First-principles data

With mBEEF, we obtain for TlIF6 [R-3m] a mean electron effective mass of 1.30 electron masses.
With r²SCAN+D3(BJ)-ATM, we obtain for C9H9NO2 [P-1] (-2.4% (001) biaxial strain) (remark: doubtful) a mean electron effective mass of 1.46 electron masses.
With DFT-r2SCAN, we obtain for SrAuTeF [P4/nmm] a mean electron effective mass of 0.23 electron masses.
With DFT (LDA), we obtain for a sheet of AgSb2BiSe6 a mean electron effective mass of 0.09 electron masses.
With DFT (LDA), we obtain for Sr3V2O8 [R-3m] (-1% biaxial strain in the (10-10) plane) (remark: doubtful) a mean electron effective mass of 1.80 electron masses.
Calculations on Sr4As2ClBr [Imma] with DFT-PBEsol yield a mean electron effective mass of 0.32 electron masses.
Calculations on SeOF2 [Pca21] with r²SCAN+D3(BJ) yield a mean electron effective mass of 0.99 electron masses.
With TASK, we obtain for Cs2BaCd2Se4 [C2/m] a mean electron effective mass of 0.39 electron masses.
With DFT-PBEsol, we obtain for Hf3Si3N8 [R3] (+3% (0001) biaxial strain) (remark: doubtful) a mean electron effective mass of 1.83 electron masses.
With PBEsol+D3(BJ), we obtain for cubic perovskite RbCaH3 (+2.4% (001) biaxial strain) (remark: doubtful) a mean electron effective mass of 0.46 electron masses.
Calculations on ordered Hg0.375Zn0.625S0.875Se0.125 [P3m1] with DFT-PBEsol (remark: doubtful: the gap is so narrow that the bands may be inverted) yield a mean electron effective mass of 0.07 electron masses.
Calculations on In4GaScP6 [Pmm2] with vdW-DF yield a mean electron effective mass of 0.17 electron masses.
With HSE12, we obtain for S2As2O9 [P21/c] (0.5 GPa) (remark: doubtful: the result may have an error that comes from the set-up or the analysis) a mean electron effective mass of 1.56 electron masses.
Calculations on Ba3Ga2O6 [I4/mmm] (at 10 GPa) with DFT-r2SCAN yield a mean electron effective mass of 0.44 electron masses.
With DFT-PBEsol, we obtain for Hf3Pt2NiSi3 [P3m1] a mean electron effective mass of 1.02 electron masses.
Calculations on Rb2SeCl6 [Fm-3m] with DFT-r2SCAN yield a mean electron effective mass of 0.57 electron masses.
With r²SCAN+D3(BJ), we obtain for C12H8AgN5Te3 [C2] a mean electron effective mass of 2.30 electron masses.
With DFT-PBEsol, we obtain for Na2AgBiS4 [I-4] (remark: doubtful: it relaxed to a cell whose proportions differ from the given one's by over 8%) a mean electron effective mass of 0.19 electron masses.
Calculations on Pb3SnHf2O9 [P4/mmm] (1.5 GPa) with mBJ yield a mean electron effective mass of 0.36 electron masses.
Calculations on C5H4F2OS2 [C2/c] with r²SCAN+D3(BJ)-ATM (remark: doubtful) yield a mean electron effective mass of 2.25 electron masses.
Calculations on H3PO4 [Cm] with HSE06+D3 yield a mean electron effective mass of 0.52 electron masses.
With r²SCAN+D3(BJ), we obtain for ZrSSe [Pmn21] a mean electron effective mass of 0.68 electron masses.
Calculations on PbHg2ZnS4 [R3m] with mBEEF yield a mean electron effective mass of 0.18 electron masses.
Calculations on K4Au2PBi [Amm2] (+2% [100] uniaxial strain, lateral dimensions fixed) with DFT-PBEsol yield a mean electron effective mass of 0.36 electron masses.
With rSCAN, we obtain for In2Al4As5Sb [P3m1] a mean electron effective mass of 0.10 electron masses.
Calculations on ScInAlN3 [P3m1] (uniaxial strain ∥ [0001]: +2.4%) with LAK yield a mean electron effective mass of 0.33 electron masses.
Experimentally, unstrained ZnTe (F-43m) has an electron mass of 0.12 m_e (average weighted mass). Calculations on ZnTe [F-43m] (+1.12% shear strain between [110] and [001]) with DFT-PBEsol yield a mean electron effective mass of 0.08 electron masses.
With DFT-PBEsol, we obtain for RbNa2AgO2 [I4/mmm] a mean electron effective mass of 0.67 electron masses.
With rSCAN, we obtain for C2H10N2OSe3W [P21/c] a mean electron effective mass of 2.44 electron masses.
With mBJ, we obtain for AgZnGaS3 [Cm] (ε_biax = +2% in the (001) plane, all other strains zero) a mean electron effective mass of 0.28 electron masses.
With AK13, we obtain for MgSiO3 post-perovskite (uniaxial strain ∥ [100]: -1.2%) a mean electron effective mass of 0.45 electron masses.
With r²SCAN+D3(BJ), we obtain for C20H10Cl8O4 [P-1] (remark: doubtful) a mean electron effective mass of 2.29 electron masses.